Simulation summary

Q: What does DFT-r2SCAN give for a Va_V[0] center in HfTa₄VC₄ (R3̄m) (40-atom cell)?
A: The density of states within about 0.4 eV of the Fermi energy is 0.300 states/eV per atom.

Task: estimate the DFT-r2SCAN result for an As_Sb center in TiPd₂Sb (P4/mmm) (1 in 8).
Answer: density of states within about 0.4 eV of the Fermi energy 0.670 states/eV per atom

Task: estimate the SCAN0 result for a Br_Cl center (site 2 of 2) in LiAgPb₂Cl₆ (R3) (1 in 18).
Answer: computed largest energy gap near the Fermi level 5.437 eV and computed E_gap (HOMO-LUMO) 5.437 eV

Q: What does HISS give for Hf₂PdAu₃ (P4mm)?
A: The density of states within about 0.2 eV of the Fermi energy is 0.169 states/eV per atom.

Task: estimate the DFT-r2SCAN result for an Al_Sn center in ZrIrSn (P6̄2c) (1 in 12).
Answer: density of states within about 0.4 eV of the Fermi energy 0.346 states/eV per atom

Q: What does DFT-PBEsol give for Mg₉AgIn₂ (P4/mmm)?
A: The density of states within about 0.4 eV of the Fermi energy is 0.412 states/eV per atom.

Task: estimate the DFT-PBEsol result for the (112̄0) surface of BaCa₂Mg₂In₂ (R3̄m) (7.6 Å film).
Answer: γ_surf 0.71 J m⁻²

Q: What does GAM give for Ca₄IrZn (C2/c) (remark: doubtful: it includes the strain energy of another functional's geometry)?
A: The formation energy is 0.03 eV/atom.

Task: estimate the DFT-HSE06 result for the (100) surface of Co₂NiAgAl₄ (Cmmm) (15.1 Å film).
Answer: computed E_gap 0.00 eV

Task: estimate the MVS result for the (101) surface of Ta₄NbMo₅ (P4/mmm) (9.4 Å film).
Answer: density of states within about 0.2 eV of the Fermi energy 0.797 states/eV per atom

Q: What does DFT-PBEsol give for a Sc_Y center (6-fold site) in Y₇FeI₁₂ (R3̄) (1 in 14)?
A: The density of states within about 0.4 eV of the Fermi energy is 0.506 states/eV per atom, the spin polarization near the Fermi level is -18.26 %, the total spin magnetic moment of the cell is 1.927 μB and the largest single-site spin moment (m_max) is 0.264 μB.

Task: estimate the DFT-r2SCAN result for an Arᵢ[0] center in Rh₂CoAl₄ (P4/mmm) (28-atom cell).
Answer: largest displacement of a host atom 2.731 angstrom